First-principles data

Task: estimate the rev-vdW-DF2 result for cyclo[CCHCH(O)CH2CH2CH] adsorbed on W(110).
Answer: minimum adsorbate–surface O–W distance 2.07 angstrom, minimum adsorbate–surface C–W distance 2.15 angstrom, minimum adsorbate–surface H–W distance 1.97 angstrom, intramolecular O–C bond length of the adsorbed species 1.47 angstrom, longest carbon-carbon bond length in the adsorbate 1.54 angstrom and intramolecular C–H bond length of the adsorbed species 1.17 angstrom